DFT results

| Formula | Symmetry | System | Method | Remark | Formation energy per atom [eV per atom] | measured |
|---|---|---|---|---|---|---|
| Mn6SbFeO12 | Cm | - | PBE+U | - | -1.86 | - |
| LiBiCl₄ | C2/m, No. 12 | - | optB88-vdW | doubtful: it includes the strain energy of another functional's geometry | -1.46 | - |
| LuYIr₆B₄ | P6/mmm, No. 191 | - | PET-OMAD-S (machine-learned potential) | - | -0.66 | - |
| HfTaTi2O8 | Pmmm | - | DFT-r2SCAN | - | -3.35 | - |
| CuMn2InTe4 | I-42m | - | DFT-PBE | - | -0.20 | - |
| TiNbCo4 | F-43m | - | SevenNet-l3i5 (machine-learned potential) | - | -0.28 | - |
| SrSc₂TiO₆ | Imm2, No. 44 | - | MACE-MPA-0+D3(BJ) (machine-learned potential) | - | -3.42 | - |
| Na₂Ta₂P₃Cl₃ | Amm2, No. 38 | - | DFT-r2SCAN | doubtful: it includes the strain energy of another functional's geometry | -0.66 | - |
| ScGaO₃ | C2/m, No. 12 | - | DFT-r2SCAN | - | -2.91 | - |
| CoPd₂NiGe₄ | Pm, No. 6 | - | r2SCAN+rVV10 | doubtful: it includes the strain energy of another functional's geometry | -0.31 | - |
| Li₂GeWO₆ | P4/m, No. 83 | - | WC | doubtful: it includes the strain energy of another functional's geometry | -1.97 | - |
| Pd8Ta3Si | P-6m2 | - | DFT-r2SCAN | - | -0.28 | - |
| TaCoNiAl | P4mm, No. 99 | - | DFT-PBE | - | -0.42 | - |
| Si₄GeSn₃ | Cmm2, No. 35 | - | PET-OMAD-S (machine-learned potential) | - | 0.12 | - |
| Li2GeTeO6 | R3 | - | DFT-PBE | - | -1.53 | - |
| CdZnO₂ | P3m1, No. 156 | - | DFT-PBE | - | -1.18 | - |
| ZrTaC2 | P4/mmm | - | DFT-PBEsol | - | -0.81 | - |
| CsSnI₂Br | Imma, No. 74 | chemically ordered, C2/m | DFT-PBE | - | -1.19 | - |
| Hf₃N₄ | I4̄3d, No. 220 | - | DFT-PBEsol | - | -1.56 | - |
| Ni₅CuSn₆ | P3̄m1, No. 164 | - | DFT (LDA) | - | -0.29 | - |
| ZnZr2 | I4/mmm | - | MACE-MPA-0 (machine-learned potential) | - | -0.20 | - |
| fluorite TiO₂ | - | - | revPBE | doubtful: it includes the strain energy of another functional's geometry | -2.55 | TiO2 (phase not stated): formation enthalpy = -944.7 kJ/mol (298 K) |
| Al3P2As | Imm2 | - | DFT-PBEsol | - | -0.53 | - |
| CuInSn | Cm, No. 8 | - | PET-OMat-S (machine-learned potential) | - | -0.01 | - |